Computed values

Calculations on cubic SnCoTcTi (F-43m) with HSE06 yield a calculated bandgap energy of 0.4 eV.
Calculations on MgIn2O4 (P4122) with GW (G₀W₀@r²SCAN) yield a calculated bandgap energy of 3.6 eV.
Calculations on monoclinic PuU₂Li₃S₆ (C2/m) with r²SCAN yield a calculated bandgap energy of 0.0 eV.
With HSE06, we obtain for CsKSnS3 (C2/m) a calculated bandgap energy of 3.4 eV.
Calculations on orthorhombic SrK₂Br₄ (Pbam) with HSE06 yield a calculated bandgap energy of 5.6 eV.
With HSE06, we obtain for monoclinic RuFe₂Br₈ (C2/m) a calculated bandgap energy of 1.5 eV.
With HSE06, we obtain for monoclinic Tl₂Au₂Cs₂O (C2/m) a calculated bandgap energy of 0.0 eV.
Calculations on triclinic PtSBr₂ (P-1) with r²SCAN+rVV10 yield a calculated bandgap energy of 1.6 eV.
Calculations on tetragonal ULaO₂Cl₂ (P4mm) with HSE06 yield a calculated bandgap energy of 2.0 eV.
Calculations on rhombohedral ordered Hf₀.₇₅Zr₀.₂₅Co₂ (R3m) with r²SCAN yield a calculated bandgap energy of 0.0 eV.
With HSE06, we obtain for tetragonal AcNaCl₄ (I4₁/amd) a calculated bandgap energy of 5.8 eV.
Calculations on monoclinic MnSb₄S₇ (C2/m) with r²SCAN+rVV10 yield a calculated bandgap energy of 0.8 eV.
Calculations on Gd2CoZnAs2O2 (P-4m2) with HSE06 yield a calculated bandgap energy of 1.1 eV.
With GW (G₀W₀@r²SCAN), we obtain for MnCO3 (P2/c) a calculated bandgap energy of 6.3 eV.
Calculations on tetragonal Rh₄VTi₅ (P4/mmm) with r²SCAN yield a calculated bandgap energy of 0.0 eV.
With HSE06, we obtain for monoclinic C₆H₃F₃ (C2/c) a calculated bandgap energy of 5.5 eV.
With HSE06, we obtain for orthorhombic Sc₂Te (Pnma) a calculated bandgap energy of 0.0 eV.
Calculations on Ag3TaS4 (P-43m) with GW (G₀W₀@r²SCAN) yield a calculated bandgap energy of 2.9 eV.
With HSE06, we obtain for gillespite-type CrCaSi₄O₁₀ a calculated bandgap energy of 4.5 eV.
With HSE06, we obtain for SrLa3Fe4O12 (Pm) a calculated bandgap energy of 0.0 eV.
Calculations on V4O7F5 (P1) with HSE06 yield a calculated bandgap energy of 2.2 eV.
With HSE06, we obtain for InHfRuO6 (P42nm) a calculated bandgap energy of 2.1 eV.
Calculations on LiFe2Br6 (C2/c) with HSE06 yield a calculated bandgap energy of 2.0 eV.
With r²SCAN, we obtain for Sr6N3BrF2 (P-3m1) a calculated bandgap energy of 2.0 eV.
Calculations on BaSr2Al (P4mm) with r²SCAN yield a calculated bandgap energy of 0.0 eV.
Calculations on LaCm3O4Cl4 (Amm2) with r²SCAN yield a calculated bandgap energy of 3.8 eV.
With HSE06, we obtain for orthorhombic AlInBa₂Te₅ (Cmc2₁) a calculated bandgap energy of 1.4 eV.
With HSE06, we obtain for orthorhombic TaCa₃As₃O (Pnma) a calculated bandgap energy of 1.9 eV.
With HSE06, we obtain for monoclinic IrSc₃Si₃ (C2/m) a calculated bandgap energy of 0.0 eV.
Calculations on tetragonal NiLa₂N₂ (I4/mmm) with HSE06 yield a calculated bandgap energy of 0.0 eV.
With r²SCAN+rVV10, we obtain for K2Sc2Bi2O (I4/mmm) a calculated bandgap energy of 0.0 eV.
With HSE06, we obtain for orthorhombic CaBa₂Se₃ (Fddd) a calculated bandgap energy of 2.7 eV.